DFT-r2SCAN predicts that rhombohedral intermetallic Sc4CoRhCu2 (space group R-3m) has a G-modulus of 46.1 GPa, a modulus of elasticity in tension of 121 GPa, a Poisson ratio (ν) of 0.31, a mass per unit volume of 5.88 g/cc, a K of 106 GPa and an A^U of 0.09.
DFT-r2SCAN predicts that monoclinic intermetallic FeIr2Cu (space group C2/m) has a size of the spin moment per iron atom with spin-orbit interaction included of 3.22 μ_B and a size of the spin moment per iridium atom with spin-orbit interaction included of 0.22 μ_B.
DFT-r2SCAN gives tetragonal intermetallic NiIr4Ga3 (space group I4/mmm) a formation energy of -0.3 eV per atom.
DFT-r2SCAN gives cubic CaTeF6 (space group Fm-3m) an electron DOS effective mass of 3.5 mₑ, an effective density of states for electrons at T = 300 K of 1.6e+20 cm⁻³, an energy separation to the next conduction band of 0.29 eV, an effective mass of holes of 1.8 mₑ, a valence-band density-of-states effective mass of 4.1 mₑ and a NV (300 K) of 2.1e+20 cm⁻³.
DFT-HSE06 gives tetragonal lanthanum palladium platinum phosphide (La2Pd3PtP4) (space group P-4m2) a calculated SOC-corrected band gap of 0.00 eV.
DFT-r2SCAN predicts that TiNi2Au (space group Pmmn) has a formation energy of -0.4 eV per atom.
DFT-r2SCAN predicts that YNi5Ge3 (space group Pnma) (remark: metallic, and in good metals electrons carry most of the heat) has a ratio of bulk modulus to shear modulus of 2.80, a speed of longitudinal sound waves of 5.40 km s⁻¹, a transverse elastic wave velocity vt of 2.65 km s⁻¹, an average sound velocity of 2.98 km s⁻¹, a Debye temperature (ΘD) of 371 K and a minimum lattice thermal conductivity κ_min of 1.0 W/(m·K).
DFT-r2SCAN predicts that cubic intermetallic ZrNiCuZn (space group F-43m) has an elastic tensor component C11 of 188 GPa, an elastic tensor component C12 of 127 GPa and an elastic tensor component C44 of 33.2 GPa.